Calculated properties

Q: What does DFT-PBEsol give for a substitutional boron impurity at the carbon site (BC) in Zr2AlC MAX phase in P6_3/mmc, hexagonal (x_B = 25%) (remark: doubtful: the average over energy may be far from the value at the Fermi level itself, and can even change the other way)?
A: The density of states within about 0.4 eV of the Fermi level is 0.532 states/eV per atom.